Calculated properties

1. amorphous InGaZnO_x (In/Ga/Zn molar ratio 3/2/1), O atom (bonded to 2 Ga; 3.78 Å from the defect) at an O vacancy (charge 0; the missing O was bonded to 2 In, 1 Ga and 1 Zn; nearest metals Zn at 1.7 Å, Ga at 1.7 Å, In at 2.6 Å, In at 3.0 Å and In at 3.7 Å): LAK on r²SCAN geometries (remark: such values missed their lab check; a learned potential made the glass) quadrupole coupling C_Q of ¹⁷O 4.79 MHz
2. decomposition of surface-bound CCN to surface-bound C2 and nitrogen adatom on Ru(101̄5): r²SCAN+rVV10//rev-vdW-DF2 (remark: not checked against measurements) reaction energy (each species adsorbed separately) -1.01 eV
3. substitutional Cu at the Ir site 0.8 Å below the Si-terminated IrSi(011) surface, axes b < a < c: rev-vdW-DF2 height of Cu above the clean surface's top atoms -0.73 Å, displacement of Cu from the lattice site 0.20 Å, distance from Cu to the nearest Si 2.41 Å, distance from Cu to the nearest Ir 2.74 Å, Bader charge of Cu 0.07 e, largest displacement of a host atom 0.21 Å
4. N₂H₄* → 2 NH₂* on W(110): RPBE//rev-vdW-DF2 activation barrier from the adsorbed reactant 0.26 eV, energy of the transition state relative to the gas-phase reactant -0.77 eV